First-principles data

gas-phase reaction Ir(MeCp)(chd) → Ir(MeCp) + chd, chd: 1,3-cyclohexadiene / a collision-limit estimate on r2SCAN-D4//PBE0-D3(BJ) with Lindemann falloff (remark: not checked against measurements; the products need a change of spin) / lg(k_upper / s⁻¹) at 300 °C, 100 Pa of N2 -20.0
the gas-phase reaction Zn(C2H5)(acac) → Zn(acac) + C2H5, acac: acetylacetonate / a collision-limit estimate on ωB97M-V//PBE0-D3(BJ) with Lindemann falloff (remark: not checked against measurements) / lg(k_upper / s⁻¹) at 300 °C, 100 Pa of N2 -6.7
gas-phase reaction Al(CH3)2I → Al(CH3)I + CH3 / a collision-limit estimate on CCSD(T)//PBE0-D3(BJ) with Lindemann falloff (remark: not checked against measurements) / lg(k_upper / s⁻¹) at 300 °C, 100 Pa of N2 -12.8
the gas-phase reaction AlCpCl2 → AlCpCl + Cl / a collision-limit estimate on CCSD(T)//PBE0-D3(BJ) with Lindemann falloff (remark: not checked against measurements) / lg(k_upper / s⁻¹) at 300 °C, 100 Pa of N2 -26.0
gas-phase reaction cyclo[CHCHCHCHCHCHCHCH] → cyclo[CCHCHCHCHCHCHCH] + H / a collision-limit estimate on ωB97M-V//PBE0-D3(BJ) with Lindemann falloff (remark: not checked against measurements) / lg(k_upper / s⁻¹) at 300 °C, 100 Pa of N2 -19.5
gas-phase reaction Al(CH3CH(CH2)CH3)2(N(CH3)2) → Al(CH3CH(CH2)CH3)(CH3CHCH2)(N(CH3)2) + CH3 / a collision-limit estimate on CCSD(T)//PBE0-D3(BJ) with Lindemann falloff (remark: not checked against measurements) / lg(k_upper / s⁻¹) at 300 °C, 100 Pa of N2 -11.4
gas-phase reaction CH3C(NH)NH2 → CH2C(NH)NH2 + H / a collision-limit estimate on ωB97M-V//PBE0-D3(BJ) with Lindemann falloff (remark: not checked against measurements) / lg(k_upper / s⁻¹) at 300 °C, 100 Pa of N2 -19.9
gas-phase reaction CH3CH(CH3)NH2 → CH3CHCH3 + NH2 / a collision-limit estimate on ωB97M-V//PBE0-D3(BJ) with Lindemann falloff (remark: not checked against measurements) / lg(k_upper / s⁻¹) at 300 °C, 100 Pa of N2 -13.1